DFT results

formula & symmetry & case & functional & average v_F [10⁵ m/s] & strain-induced change in total energy [meV/atom] & average in-plane stress (tensile positive) [GPa] \\
\hline
AlGaNbTi & Pmmm, no. 47 & (100) plane strained biaxially by -1% & HSE06 & 6.609 & 1.874 & -1.809 \\